Simulation summary

TASK predicts that Ga_i near the a-Al2O3/a-InGaZn4O7 interface (depth 1.0 Å in amorphous InGaZn4O7 measured from interface 1, bonds to 5 O in the +3 charge state and to 3 O and 1 Zn in the +1 state) (remark: one site in one model; includes a wider rearrangement of the stack; the defect moves or rebonds away from this site; the same calculation in HSE06 missed its lab check) has an E(+3/+1) − EV, with EV of amorphous InGaZn4O7 of 2.24 eV.